Calculated properties

PBE+D3(BJ) predicts that O3S3W2 (space group Cmm2) (+1% strain applied along the [010] axis) has a length of lattice vector b of 9.173 Å, a calculated density of 4.806 g/cm³, a mean nearest-neighbour distance of 1.988 Å and a d_max from W to its first coordination shell of 2.360 Å.
HSE06@PBE gives MgTe3Zn2 (space group P3m1) (ε_biax = +1.6% in the (11-20) plane, all other strains zero) a calculated E_g (direct) of 1.929 eV.
WC gives β-Si3N4 (space group P63/m) (-2.25% biaxial strain in the (10-10) plane, other dimensions held) a calculated energy gap of 4.37 eV. In experiments on unstrained Si3N4 (amorphous), the band gap is 5.0 eV (approximate value).
PBE+D3(BJ) gives Hg3S2Se (space group C2) a cell volume per atom of 24.5 A^3/atom.